With GFN1-xTB (tight binding), we obtain for ordered W₀.₅Mo₀.₅S₂ (space group P-6m2, No. 187) (uniaxial [11-20] strain of -1%) (remark: doubtful: it relaxed to a cell whose proportions differ from the given one's by over 8%) an energy relative to the unstrained cell of 0.920 meV/atom and a uniaxial stress, positive in tension of -1.732 GPa.